First-principles data

amorphous In-Ga oxide (In:Ga = 3:1), In atom (bonded to 6 O at 2.09 to 2.30 Å), defect-free, quenched sample 3 by HSE06 on r2SCAN geometries (remark: such values missed their lab check, which had only other elements; a learned potential made the glass) => ¹¹⁵In nuclear quadrupole coupling constant (C_Q) 171 MHz
indium zinc oxide (amorphous, 1 In per 1 Zn), O atom (of a hydroxyl; neighbours Zn at 1.96 Å (which has 5 O), Zn at 2.05 Å (4 O), In at 2.25 Å (5 O); H at 0.976 Å; 0.98 Å from the defect) at interstitial H (charge +1; as a hydroxyl; nearest metals Zn at 2.3 Å, Zn at 2.5 Å, In at 2.7 Å, Zn at 2.7 Å and In at 2.9 Å), convolved with a 1 eV broadening function, energies calibrated on the observed peak of ZnO by r2SCAN with half a core hole (remark: not checked against measurements; a learned potential made the glass; includes a lasting rearrangement of the glass) => O K-edge XANES peak height (absolute cross section, peak 1 of 3) 1.43 Mb, O K-edge absorption cross section at the 2nd of 3 peaks 0.64 Mb, σ_abs at the 3rd of 3 O K-edge peaks 0.43 Mb
ZrBeSi (P6_3/mmc), crystal structure from r2SCAN by r2SCAN + Boltzmann transport with a constant mean free path (remark: this method missed its lab check; the bands' parts of the mean Hall coefficient nearly cancel, so unequal scattering could change even its sign) => apparent carrier density 1/(e·abs(⟨RH⟩)) at 295 K 0.690 ×10²² cm⁻³, carrier Hall mobility normalised to a mean free path of 1 nm at 295 K 2.15 cm²/Vs
zinc-blende indium monophosphide (F-43m), Li on the In site, net charge -2 e by r2SCAN => Li off-site displacement Δr 0.00 Å